First-principles data

AuSr2As [Fm-3m] | DFT-r2SCAN | net spin moment: 0.00 μ_B/atom
BaMgPb [P4/nmm] | r2SCAN+rVV10 | net spin moment: 0.00 μ_B/atom
CdSrNa2Sb2 [Pmn2_1] | DFT-r2SCAN | net spin moment: 0.00 μ_B/atom
Na2PdP2 [Cmcm] | r2SCAN+rVV10 | net spin moment: 0.00 μ_B/atom
BiKF6 [Pmn2_1] | r2SCAN+rVV10 | net spin moment: 0.00 μ_B/atom
LiSbSi2O6 [Pbcn] | DFT-r2SCAN | net spin moment: 0.00 μ_B/atom
Al2BiS4 [P4/nnc] | DFT-r2SCAN | net spin moment: 0.00 μ_B/atom
VSnS2 [P-6m2] | r2SCAN+rVV10 | net spin moment: 0.00 μ_B/atom
PdK2Se2 [Immm] | r2SCAN+rVV10 | net spin moment: 0.00 μ_B/atom
SnMgSeBr2 [Cmcm] | r2SCAN+rVV10 | net spin moment: 0.00 μ_B/atom
KRhO2 [P63/mmc] | DFT-r2SCAN | net spin moment: 0.00 μ_B/atom
Na2HPO4 [Pmn21] | DFT-PBEsol | net spin moment: 0.00 μ_B/atom
LaGeBi [Cmcm] | r2SCAN+rVV10 | net spin moment: 0.00 μ_B/atom
ThRb2F6 [P-62m] | r2SCAN+rVV10 | net spin moment: 0.00 μ_B/atom
In2Tl2RbBr5 [P2] | r2SCAN+rVV10 | net spin moment: 0.00 μ_B/atom
Cu2HgZrSe4 [I-42m] | DFT-r2SCAN | net spin moment: 0.00 μ_B/atom
MgHCl [P4/nmm] | rev-vdW-DF2 | net spin moment: 0.00 μ_B/atom
TlNa3F6 [R3] | DFT-r2SCAN | net spin moment: 0.00 μ_B/atom
Ga2AsSeI [Pmn2_1] | rev-vdW-DF2 | net spin moment: 0.00 μ_B/atom
TeSeO4 [Ima2] | DFT-r2SCAN | net spin moment: 0.00 μ_B/atom
YAgSi [P-6m2] | DFT-r2SCAN | net spin moment: 0.00 μ_B/atom
MgCaSi2P4 [C2] | r2SCAN+rVV10 | net spin moment: 0.00 μ_B/atom
AlPtSi [Pnma] | DFT-r2SCAN | net spin moment: 0.00 μ_B/atom
GeP2 [Pmc21] | DFT-r2SCAN | net spin moment: 0.00 μ_B/atom